Computed values

Task: estimate the mBEEF result for tetragonal CaPt$_{2}$Au$_{4}$ intermetallic in #139 (uniaxial strain ∥ [110]: +2.4%).
Answer: density of states within about 0.2 eV of the Fermi energy 0.406 states/eV per atom